Computed values

r2SCAN-D4/SMD//B3LYP-D4 with 12 explicit outer waters run on the aqueous equilibrium [TaF4(OH)2]⁻ ⇌ [TaOF4(OH)]²⁻ + H⁺ (remark: the same calculation in ωB97M-V/SMD missed its lab check; the method's mean absolute error on like measurements is 2.6 log units) finished: pKa value at 25 °C = 3.9
ωB97M-V/SMD//B3LYP-D4 with no outer waters and a literature proton hydration energy run on aqueous equilibrium [Ce(HO2)(H2O)7]³⁺ ⇌ [Ce(O2)(H2O)6]²⁺ + H2O + H⁺, ligand, in any protonation state: peroxide (remark: this method missed its lab check; the method's mean absolute error on like measurements is 4.1 log units; a structure keeps a stray imaginary mode) finished: pKa value at 25 °C = -7.5, standard reaction free energy ΔG° at 25 °C = -42.9 kJ/mol